First-principles data

| crystal | symmetry | system | functional | remark | result | experiment |
|---|---|---|---|---|---|---|
| tetragonal HfTiNbC$_3$ | I4mm | - | SevenNet-l3i5 (machine-learned potential) | - | lowest optical phonon at the zone centre (negative if imaginary) 139.9 cm⁻¹ | - |
| tetragonal BiCuSeO | P4/nmm | under an applied pressure of 6 GPa | PBEsol | doubtful | mean lattice thermal conductivity at 300 K 3.061 W/(m K); lattice thermal conductivity across the c axis at 300 K 3.682 W/(m K); lattice thermal conductivity along the c axis at 300 K 1.820 W/(m K); mean lattice thermal conductivity at 300 K with a single isotope of each element 3.068 W/(m K) | BiCuSeO (P4/nmm): thermal conductivity = 0.6 W/(m K) (polycrystal, 298 K, lattice part, undoped), thermal conductivity = 0.52 W/(m K) (298 K, lattice part, undoped, electronic part subtracted via Wiedemann-Franz); BiCuSeO (P4/nmm) at ambient pressure: thermal conductivity = 0.9 W/(m K) (298 K, lattice part) |
| trigonal Cd$_2$Zn$_4$SeTe$_5$ | P3m1 | - | PBEsol+D3(BJ)+U | - | mean electron effective mass 0.08 electron masses | - |
| monoclinic Li$_2$YLuSeS$_3$ | Pm | - | r²SCAN | - | formation energy -2.08 eV per atom | - |
| LuScCu2O2Se2 | P4mm | - | MACE-MPA-0 (machine-learned potential) | - | elastic constant C11 138.5 GPa; elastic constant C12 28.53 GPa; elastic constant C13 33.43 GPa; elastic constant C33 68.02 GPa; elastic constant C44 -43.50 GPa | - |
| Br₂I₄Rb₂Th | C2/m | - | r2SCAN+D3(BJ)-ATM+SOC | - | volume 43.5 Å³ per atom | - |
| orthorhombic ZnSiN$_2$ | - | biaxially strained by +1% in the (001) plane, cell otherwise fixed | PBEsol | without LO-TO splitting | highest zone-center phonon frequency 906 cm⁻¹ | - |
| CaRhO6I | P312 | - | HSE06 | - | calculated band gap 3.27 eV | - |